DFT results

rVV10 gives BTe (R-3m) (remark: without LO-TO splitting) a highest phonon wavenumber at q = 0 (without LO–TO splitting) of 974 cm-1.
MACE-MPA-0 (machine-learned potential) gives HIrSSe (R3m, rhombohedral) a formation energy from the elements of -0.3 eV per atom.
PET-MAD-S 1.6 (machine-learned potential) predicts that AlHf2Si2 (Immm, orthorhombic) (+1.6% isotropic strain within the (010) plane) has an E(ε) − E(0) of 6.828 meV per atom and a direction-averaged in-plane stress σip (positive for tension) of 4.022 GPa.
PBEsol predicts that Sn5C2Ge3 (R3m) (at 4 GPa) has a wavenumber of the lowest-lying optical phonon at the Brillouin zone centre (negative if imaginary) of 29.56 cm-1.
rVV10 gives ordered WS0.75Se1.25 (P3m1, trigonal) (+1.2% isotropic strain within the (0001) plane) a theoretical energy gap of 0.3 eV.
PBEsol gives antifluorite CMg2 a wavenumber of the lowest-lying optical phonon at the Brillouin zone centre (negative if imaginary) of 374.2 cm-1, a mean electronic dielectric constant ε∞ of 8.867, a static refractive index n(0) averaged over directions of 2.978 and a birefringence (ne − no) of 0.000.
HSE06 gives GeNb2O8Sr (C2/m, monoclinic) (-2% isotropic strain within the (001) plane) a mean atomic volume of 15 Å^3/atom.
r2SCAN gives CGaTi2 (R3m, rhombohedral) a wavenumber of the lowest-lying optical phonon at the Brillouin zone centre (negative if imaginary) of 116.2 cm-1.
r2SCAN gives AsGa6N5 (P31m, trigonal) a wavenumber of the lowest-lying optical phonon at the Brillouin zone centre (negative if imaginary) of 117.1 cm-1.
PBEsol gives Cd2Mg4SeTe5 (P1, triclinic) an incompressibility of 39 GPa.
HSE06+D3 gives Sc2CF2 (R-3m) (+2.25% biaxial strain in the (0001) plane) a theoretical energy gap of 2.1 eV.
r2SCAN+D3(BJ)-ATM gives At4CsFr3 (Im-3m, cubic) a formation energy from the elements of -1.8 eV per atom.